First-principles data

cubic Pt2YCa (Fm-3m), Al substitutional on Pt, 1 in 16 / DFT (r2SCAN) (remark: doubtful) / substitution energy E_sub 2.10 eV
tetragonal Ti3B2 (P4/mbm), Zr substitutional on Ti (12-fold site), 1 in 18 / DFT (PBEsol) / substitution energy E_sub 0.80 eV